DFT results

r²SCAN gives C_O with added H near the a-HfO2/a-In2O3 interface (6.4 Å into the a-In2O3 from interface 1) (remark: one site in one model; one charge is only metastable; includes a wider rearrangement of the stack; an unsure charge correction; the same calculation in HSE06 missed its lab check) a (+7/+5) charge transition level above the a-In2O3 VBM of 2.54 eV and a (+5/+4) charge transition level above the a-In2O3 VBM of 5.53 eV.